Computed values

the gas-phase protolysis MoCl4 + CH3OH → Mo(CH3O)Cl3 + HCl by ωB97X-D3(BJ) -> r_Mo–O (new bond in product 1) 1.82 Å, Mayer bond order between the newly bonded Mo and O atoms in the first product 1.06, partial atomic charge (Hirshfeld) on Mo in product 1 0.68 e, r_H–Cl (new bond in product 2) 1.28 Å, MBO of the newly formed H–Cl bond in product 2 0.99